Calculated properties

Task: estimate the rev-vdW-DF2 result for a vacancy of S beside a vacancy of S across the layer in free-standing monolayer SnS (puckered) (remark: a further charge may be stable).
Answer: stable charge state at midgap Fermi level 0.00 e